Simulation summary

CdHgS2 in P-4m2, at 4 GPa by optB88-vdW -> volume per atom 24.9 A^3/atom
tetragonal TaIrRhZn in I-4m2 by PBEsol -> average DOS within approximately ±0.2 eV of the Fermi level 0.295 states/eV per atom, average Fermi velocity 7.093 10⁵ m/s, polycrystalline shear modulus in the Voigt-Reuss-Hill approximation 99.01 GPa, Young's modulus (Voigt–Reuss–Hill average) 263.5 GPa, elastic stiffness constant C11 331.7 GPa, elastic stiffness constant C12 204.0 GPa
trigonal ordered GaP0.5As0.25Sb0.25 in P3m1 by PET-OMat-S (machine-learned potential) -> bulk elastic modulus 59 GPa
monoclinic SrNiSi2 in C2/m by HSE06 -> computed band gap 0.00 eV